Relaxed structures from a DFT study of the ligand transfer F* + CF3COOH → CF3COO* + HF, which hands CF3COO to a top Si atom (originally bonded to 3 O and 1 F) on α-cristobalite SiO2(101) with 4.9 F per nm²

They can include metastable forms and reference structures, such as a clean host or a free molecule. Learned potentials proposed many of the starting structures, and made any amorphous part.

A slab (C2F11H9O58Si32), relaxed in r2SCAN+rVV10 with the first 40 atoms held:
112
Lattice="12.8567 0 0 -2.0524 12.6918 0 0 0 25" pbc="T T F"
H 7.08 2.814 6
H 3.353 5.987 6
H -0.375 9.16 6
H 8.755 12.333 6
H 1.73 0.184 6.474
H 10.859 3.357 6.474
H 7.132 6.53 6.474
H 3.405 9.703 6.474
O 5.86 1.102 7.332
O 2.133 4.275 7.332
O 11.262 7.448 7.332
O 7.535 10.621 7.332
Si 6.589 2.542 7.355
Si 2.862 5.715 7.355
Si -0.866 8.888 7.355
Si 8.264 12.061 7.355
Si 2.254 0.295 7.843
O 9.267 0.518 7.774
Si 11.383 3.467 7.843
O 5.539 3.691 7.774
Si 7.656 6.64 7.843
O 1.812 6.864 7.774
Si 3.929 9.813 7.843
O 10.941 10.037 7.774
O 0 2.816 7.898
O 9.129 5.989 7.898
O 5.402 9.162 7.898
O 1.675 12.335 7.898
Si 5.232 0.017 8.345
O 2.383 1.84 8.29
Si 1.505 3.19 8.345
O 11.512 5.013 8.29
Si 10.634 6.363 8.345
O 7.785 8.186 8.29
Si 6.907 9.536 8.345
O 4.058 11.358 8.29
O 7.806 2.577 8.414
O 4.078 5.75 8.414
O 0.351 8.923 8.414
O 9.481 12.096 8.414
Si 9.104 1.719 8.845
Si 5.376 4.893 8.843
Si 1.649 8.064 8.847
Si 10.779 11.237 8.845
O 10.408 2.674 8.866
O 6.682 5.845 8.865
O 2.953 9.02 8.865
O -0.775 12.193 8.866
O 5.237 0.651 9.837
O 1.542 3.824 9.828
O 10.675 6.994 9.833
O 6.939 10.158 9.836
O 8.91 1.119 10.329
O 5.173 4.296 10.326
O 1.446 7.474 10.334
O 10.579 10.639 10.33
Si 4.717 0.329 11.333
O 0.281 2.072 11.3
Si 1.005 3.517 11.314
O 9.437 5.243 11.309
Si 10.144 6.694 11.326
O 5.713 8.387 11.313
Si 6.409 9.842 11.328
O 1.956 11.569 11.3
O -0.055 4.652 11.744
Si 9.531 1.247 11.816
O 3.64 1.427 11.826
O 7.302 3.778 11.819
Si 5.817 4.409 11.805
O 3.562 6.964 11.83
Si 2.085 7.598 11.818
O 9.085 7.828 11.761
Si -1.652 10.771 11.816
O 5.346 10.976 11.763
O 11.008 0.597 11.869
O -0.181 10.112 11.864
O -1.507 12.321 12.248
Si 12.515 0.968 12.293
O 9.676 2.794 12.257
Si 8.796 4.139 12.289
O 5.929 5.946 12.278
Si 5.059 7.298 12.314
O 2.209 9.142 12.273
Si 1.324 10.479 12.303
O 5.954 0.37 12.367
O 2.237 3.56 12.353
O 11.364 6.735 12.382
O 7.634 9.906 12.377
O 8.559 0.448 12.819
Si 3.527 2.712 12.8
O 4.895 3.539 12.789
Si -0.198 5.873 12.79
O 1.115 6.796 12.823
Si 8.928 9.051 12.805
O 10.236 9.985 12.831
Si 5.197 12.207 12.796
F 12.552 1.554 13.753
F 8.795 4.715 13.752
F 5.1 7.912 13.758
F 1.338 11.081 13.756
F -0.39 5.286 14.232
F 4.983 11.656 14.247
F 3.27 2.238 14.289
F 8.716 8.485 14.25
O 3.404 5.379 14.418
F 2.639 7.798 15.263
C 2.715 5.44 15.4
H 2.52 3.595 15.658
O 2.225 4.42 16.085
C 2.306 6.78 16.054
F 0.991 6.83 16.281
F 2.944 6.922 17.222

A slab (C2F11H9O58Si32), relaxed in r2SCAN+rVV10 with the first 40 atoms held:
112
Lattice="12.8567 0 0 -2.0524 12.6918 0 0 0 25" pbc="T T F"
H 7.08 2.814 6
H 3.353 5.987 6
H -0.375 9.16 6
H 8.755 12.333 6
H 1.73 0.184 6.474
H 10.859 3.357 6.474
H 7.132 6.53 6.474
H 3.405 9.703 6.474
O 5.86 1.102 7.332
O 2.133 4.275 7.332
O 11.262 7.448 7.332
O 7.535 10.621 7.332
Si 6.589 2.542 7.355
Si 2.862 5.715 7.355
Si -0.866 8.888 7.355
Si 8.264 12.061 7.355
Si 2.254 0.295 7.843
O 9.267 0.518 7.774
Si 11.383 3.467 7.843
O 5.539 3.691 7.774
Si 7.656 6.64 7.843
O 1.812 6.864 7.774
Si 3.929 9.813 7.843
O 10.941 10.037 7.774
O 0 2.816 7.898
O 9.129 5.989 7.898
O 5.402 9.162 7.898
O 1.675 12.335 7.898
Si 5.232 0.017 8.345
O 2.383 1.84 8.29
Si 1.505 3.19 8.345
O 11.512 5.013 8.29
Si 10.634 6.363 8.345
O 7.785 8.186 8.29
Si 6.907 9.536 8.345
O 4.058 11.358 8.29
O 7.806 2.577 8.414
O 4.078 5.75 8.414
O 0.351 8.923 8.414
O 9.481 12.096 8.414
Si 9.104 1.719 8.845
Si 5.376 4.893 8.843
Si 1.649 8.064 8.848
Si 10.779 11.237 8.845
O 10.408 2.674 8.866
O 6.682 5.845 8.865
O 2.953 9.02 8.865
O -0.775 12.193 8.866
O 5.237 0.651 9.837
O 1.542 3.824 9.827
O 10.675 6.994 9.833
O 6.939 10.157 9.836
O 8.91 1.12 10.329
O 5.173 4.296 10.326
O 1.446 7.475 10.335
O 10.579 10.64 10.33
Si 4.715 0.331 11.332
O 0.276 2.075 11.298
Si 1.002 3.519 11.312
O 9.434 5.245 11.309
Si 10.142 6.696 11.326
O 5.708 8.39 11.316
Si 6.406 9.844 11.328
O 1.954 11.572 11.3
O -0.056 4.657 11.739
Si 9.529 1.249 11.817
O 3.637 1.431 11.822
O 7.3 3.78 11.822
Si 5.815 4.41 11.805
O 3.559 6.964 11.836
Si 2.082 7.6 11.82
O 9.084 7.832 11.759
Si -1.654 10.774 11.816
O 5.344 10.98 11.761
O 11.006 0.599 11.872
O -0.183 10.115 11.867
O -1.509 12.324 12.248
Si 12.513 0.97 12.293
O 9.675 2.797 12.256
Si 8.794 4.141 12.29
O 5.927 5.948 12.278
Si 5.056 7.299 12.316
O 2.207 9.144 12.273
Si 1.322 10.482 12.304
O 5.951 0.372 12.368
O 2.232 3.56 12.353
O 11.361 6.738 12.383
O 7.631 9.908 12.378
O 8.556 0.452 12.819
Si 3.524 2.713 12.799
O 4.891 3.541 12.79
Si -0.2 5.874 12.789
O 1.111 6.799 12.825
Si 8.925 9.053 12.805
O 10.233 9.988 12.831
Si 5.194 12.209 12.796
F 12.553 1.558 13.753
F 8.795 4.716 13.753
F 5.099 7.911 13.761
F 1.338 11.084 13.757
F -0.394 5.282 14.229
F 8.715 8.484 14.249
F 4.979 11.657 14.246
F 3.265 2.234 14.286
O 3.393 5.358 14.425
F 2.667 7.776 15.294
C 2.698 5.417 15.402
H 2.481 3.572 15.642
O 2.192 4.396 16.074
C 2.297 6.756 16.064
F 0.978 6.826 16.26
F 2.908 6.871 17.25

A slab (C2F11H9O58Si32), relaxed in r2SCAN+rVV10 with the first 40 atoms held:
112
Lattice="12.8567 0 0 -2.0524 12.6918 0 0 0 25" pbc="T T F"
H 7.08 2.814 6
H 3.353 5.987 6
H -0.375 9.16 6
H 8.755 12.333 6
H 1.73 0.184 6.474
H 10.859 3.357 6.474
H 7.132 6.53 6.474
H 3.405 9.703 6.474
O 5.86 1.102 7.332
O 2.133 4.275 7.332
O 11.262 7.448 7.332
O 7.535 10.621 7.332
Si 6.589 2.542 7.355
Si 2.862 5.715 7.355
Si -0.866 8.888 7.355
Si 8.264 12.061 7.355
Si 2.254 0.295 7.843
O 9.267 0.518 7.774
Si 11.383 3.467 7.843
O 5.539 3.691 7.774
Si 7.656 6.64 7.843
O 1.812 6.864 7.774
Si 3.929 9.813 7.843
O 10.941 10.037 7.774
O 0 2.816 7.898
O 9.129 5.989 7.898
O 5.402 9.162 7.898
O 1.675 12.335 7.898
Si 5.232 0.017 8.345
O 2.383 1.84 8.29
Si 1.505 3.19 8.345
O 11.512 5.013 8.29
Si 10.634 6.363 8.345
O 7.785 8.186 8.29
Si 6.907 9.536 8.345
O 4.058 11.358 8.29
O 7.806 2.577 8.414
O 4.078 5.75 8.414
O 0.351 8.923 8.414
O 9.481 12.096 8.414
Si 9.103 1.719 8.846
Si 5.377 4.892 8.848
Si 1.65 8.066 8.842
Si 10.778 11.238 8.845
O 10.407 2.674 8.865
O 6.681 5.846 8.864
O 2.953 9.02 8.865
O -0.774 12.192 8.865
O 5.26 0.646 9.833
O 1.54 3.819 9.832
O 10.668 6.976 9.844
O 6.936 10.168 9.832
O 8.9 1.125 10.33
O 5.174 4.304 10.334
O 1.444 7.472 10.326
O 10.574 10.644 10.33
Si 4.687 0.376 11.317
O 0.193 2.11 11.281
Si 0.956 3.534 11.306
O 9.326 5.283 11.314
Si 10.09 6.706 11.327
O 5.625 8.453 11.294
Si 6.367 9.888 11.316
O 1.88 11.638 11.304
O 3.647 1.541 11.715
O -0.08 4.707 11.702
O 9.065 7.883 11.727
O 5.324 11.048 11.724
Si 9.49 1.281 11.828
Si 5.759 4.458 11.836
Si 2.05 7.637 11.815
Si -1.686 10.804 11.824
O 10.958 0.617 11.917
O 7.225 3.789 11.927
O 3.514 6.971 11.899
O -0.218 10.139 11.908
O 9.634 2.836 12.239
O 5.911 6.014 12.245
O 2.19 9.191 12.228
O -1.54 12.361 12.23
Si 12.472 1.001 12.299
Si 8.737 4.168 12.32
Si 5.024 7.351 12.308
Si 1.293 10.523 12.306
O 5.891 0.398 12.389
O 2.142 3.555 12.396
O 11.286 6.715 12.417
O 7.574 9.919 12.387
O 8.496 0.511 12.831
Si 3.468 2.731 12.796
O 4.757 3.687 12.829
Si -0.231 5.902 12.772
O 1.049 6.869 12.817
Si 8.887 9.082 12.795
O 10.179 10.039 12.833
Si 5.151 12.248 12.794
F 12.543 1.595 13.753
F 8.804 4.743 13.781
F 5.068 7.962 13.754
F 1.347 11.093 13.769
F 3.264 2.106 14.218
F -0.336 5.283 14.22
F 8.689 8.485 14.229
F 4.95 11.651 14.227
O 2.704 4.978 15.012
H 1.734 4.954 15.095
F 5.255 5.565 15.224
F 5.162 3.511 15.917
C 3.217 4.809 16.237
C 4.762 4.764 16.18
O 2.604 4.679 17.251
F 5.273 5.135 17.345

A slab (C2F10H8O58Si32), relaxed in r2SCAN+rVV10 with the first 40 atoms held:
110
Lattice="12.8567 0 0 -2.0524 12.6918 0 0 0 25" pbc="T T F"
H 7.08 2.814 6
H 3.353 5.987 6
H -0.375 9.16 6
H 8.755 12.333 6
H 1.73 0.184 6.474
H 10.859 3.357 6.474
H 7.132 6.53 6.474
H 3.405 9.703 6.474
O 5.86 1.102 7.332
O 2.133 4.275 7.332
O 11.262 7.448 7.332
O 7.535 10.621 7.332
Si 6.589 2.542 7.355
Si 2.862 5.715 7.355
Si -0.866 8.888 7.355
Si 8.264 12.061 7.355
Si 2.254 0.295 7.843
O 9.267 0.518 7.774
Si 11.383 3.467 7.843
O 5.539 3.691 7.774
Si 7.656 6.64 7.843
O 1.812 6.864 7.774
Si 3.929 9.813 7.843
O 10.941 10.037 7.774
O 0 2.816 7.898
O 9.129 5.989 7.898
O 5.402 9.162 7.898
O 1.675 12.335 7.898
Si 5.232 0.017 8.345
O 2.383 1.84 8.29
Si 1.505 3.19 8.345
O 11.512 5.013 8.29
Si 10.634 6.363 8.345
O 7.785 8.186 8.29
Si 6.907 9.536 8.345
O 4.058 11.358 8.29
O 7.806 2.577 8.414
O 4.078 5.75 8.414
O 0.351 8.923 8.414
O 9.481 12.096 8.414
Si 9.1 1.718 8.843
Si 5.379 4.894 8.838
Si 1.649 8.064 8.844
Si 10.779 11.235 8.849
O 10.408 2.669 8.866
O 6.681 5.849 8.865
O 2.952 9.02 8.865
O -0.776 12.194 8.865
O 5.259 0.643 9.837
O 10.671 6.998 9.83
O 6.945 10.178 9.828
O 1.549 3.79 9.851
O 8.847 1.133 10.323
O 5.188 4.299 10.322
O 1.451 7.459 10.325
O 10.596 10.616 10.327
Si 4.722 0.384 11.334
Si 0.997 3.53 11.348
O 9.402 5.264 11.3
Si 10.122 6.71 11.318
O 5.609 8.482 11.28
Si 6.381 9.9 11.312
O 1.897 11.658 11.349
O 0.245 2.106 11.365
O -0.032 4.708 11.743
O 9.056 7.845 11.734
O 5.346 11.062 11.73
O 10.962 0.597 11.769
Si 9.501 1.269 11.794
O 3.708 1.564 11.764
Si 5.818 4.491 11.796
Si 2.066 7.626 11.812
Si -1.681 10.784 11.83
O 7.274 3.807 11.881
O 3.534 6.957 11.888
O -0.198 10.154 11.937
O 9.666 2.817 12.225
O 5.972 6.049 12.183
O 2.216 9.186 12.197
O -1.59 12.337 12.231
Si 12.436 0.979 12.303
Si 8.788 4.159 12.298
Si 5.043 7.357 12.28
Si 1.32 10.515 12.325
O 5.935 0.415 12.397
O 2.199 3.566 12.436
O 11.336 6.755 12.38
O 7.587 9.903 12.381
O 8.543 0.503 12.838
Si 3.553 2.782 12.808
O 4.815 3.768 12.821
Si -0.212 5.916 12.799
O 1.082 6.87 12.837
Si 8.891 9.052 12.794
O 10.196 9.988 12.828
Si 5.188 12.256 12.805
F 5.095 7.919 13.747
F 12.281 1.548 13.758
F 8.832 4.732 13.761
F 1.425 11.031 13.808
F -0.416 5.333 14.238
F 8.678 8.466 14.23
F 4.977 11.663 14.239
O 1.919 0.729 14.296
O 3.577 2.246 14.378
C 2.839 1.245 14.854
F 4.599 0.307 16.101
C 3.361 0.8 16.236
F 0.526 12.554 16.75
F 3.407 1.837 17.079
